DFT results

Within PBE+SOC, Zr$_4$CN$_3$ (space group Cmmm) is found to have a density of states within about 0.4 eV of the Fermi energy of 0.296 states/eV per atom. Within PET-OMat-S (machine-learned potential), P at the S position in 3R-Ta$_2$CS$_2$ (substitution level 1/14) (remark: doubtful: it includes the strain energy of another functional's geometry) is found to have a substitution energy of 1.54 eV. The (11-20) surface of GaAl2Sb3 (space group P3m1) (8.7 Å film) was studied in DFT-LDA (remark: doubtful: it includes the strain energy of another functional's geometry), where its γ$_{surf}$ equals 0.68 J/m^2. Within DFT-LDA, a neutral Te vacancy (site 2 of 2) in Mo2SSeTe2 (space group P3m1) (24-atom cell) is found to have a computed E$_{gap}$ (HOMO-LUMO) of 0.120 eV.